{"formula": "tetragonal Cr4Ga", "sg": "#87", "xc": "HSEsol+SOC", "average volume per atom [A^3/atom]": 11.4}
{"formula": "tetragonal NaInSnTe4", "sg": "#82", "xc": "PBEsol", "average volume per atom [A^3/atom]": 36.5}
{"formula": "hexagonal AlAuB4", "sg": "#191", "case": "at 12 GPa", "xc": "PBEsol", "N(E) within ~0.2 eV of EF [states/eV per atom]": 0.124}
{"formula": "cubic Cr6GaGe", "sg": "#200", "case": "+1.2% biaxial strain in the (001) plane", "xc": "r2SCAN", "density ρ [g/cm^3]": 7.925, "nearest-neighbor distance averaged over all atoms [Å]": 2.332, "shortest bond length from Ge to its first coordination sphere [Å]": 2.534, "longest center-to-vertex distance in the Ge coordination polyhedron [Å]": 2.563, "strain component in the direction normal to (001) [%]": -0.757}